Crystal & Symmetry & System & Functional & Result \\
\hline
β-cristobalite SiO$_{2}$ & I-42d, no. 122 & under biaxial strain of -2.4% in the (100) plane & SCAN+rVV10 & harmonic average of the effective mass of holes over crystal directions 5.151 m0; strain energy per atom 6.074 meV per atom; mean in-plane stress σ$_{∥}$ (positive = tensile) -2.488 GPa \\
MnRhCoAl & F-43m & - & HSE12s & D(E) averaged from about 0.2 eV below to about 0.2 eV above E$_{F}$ 0.417 states/eV per atom; spin polarization P close to the Fermi level -20.55 %; largest on-site spin moment 4.325 Bohr magnetons \\
Zr$_{2}$MoAu & P4/mmm, no. 123 & - & vdW-DF3-opt2 & cell volume per atom 18.9 Å3/atom \\
Mn$_{2}$GaAl & P4/mmm, no. 123 & - & DFT-HSE06 & total magnetic moment per atom 1.69 Bohr magnetons per atom \\
Ti$_{2}$MoGe$_{6}$ & C222, no. 21 & - & PET-OMAD-S (machine-learned potential) & bulk modulus B$_{0}$ 134 GPa \\
Sr$_{6}$TeS$_{4}$Se & C2/m, no. 12 & - & DFT-HSE06 & theoretical minimum direct band gap 3.334 eV; harmonic average of the effective mass of holes over crystal directions 0.516 m0 \\
CoNi$_{3}$Se$_{4}$ & P-43m, no. 215 & under biaxial strain of -1% in the (110) plane & mBEEF & D(E) averaged from about 0.2 eV below to about 0.2 eV above E$_{F}$ 0.627 states/eV per atom; spin polarization P close to the Fermi level 43.71 %; largest on-site spin moment 1.481 Bohr magnetons \\
Si$_{3}$C$_{2}$Ge & C222, no. 21 & at 3 GPa & DFT-PBEsol & D(E) averaged from about 0.4 eV below to about 0.4 eV above E$_{F}$ 0.125 states/eV per atom \\
HfTi$_{3}$O$_{8}$ & Cm, no. 8 & (100) biaxial strain, ε$_{∥}$ = +2%, ε$_{⊥}$ = 0 & DFT-PBEsol & theoretical minimum direct band gap 2.619 eV \\
Gd$_{2}$Si$_{2}$O$_{7}$ & C2/m, no. 12 & - & HSE12 & total magnetic moment per atom 1.27 Bohr magnetons per atom \\
TaNi3 & Pm-3m & on the lattice of TaRh3 & PBEsol+DMFT & largest lasting magnetic moment of any d shell in the paramagnetic regime 0.142 Bohr magnetons; maximum instantaneous local moment of a d shell 1.067 Bohr magnetons; quasi-particle mass in units of the bare band mass 1.282 \\
SO$_{3}$ & P-42$_{1}$c, no. 114 & - & rev-vdW-DF2 & strong-absorption onset (α = 10 μm⁻¹) 6.147 eV; reflectivity at 589 nm 7.718 %; refractive index at 589 nm 1.769; extinction coefficient at 589 nm 0.000; refractive index at 193 nm 2.425; extinction coefficient at 193 nm 0.497 \\